First-principles data

With r²SCAN+rVV10, we obtain for W single atom + V_S(top) in free-standing 1H-MoS₂ monolayer (adsorption geometry, approach from the underside) a Bader charge of W of 1.17 e, an atomic moment of tungsten by Hirshfeld analysis of 0.00 μB, a total magnetic moment of 0 μB, a shortest W–Mo interatomic distance of 2.20 Å and a shortest W–S interatomic distance of 2.27 Å.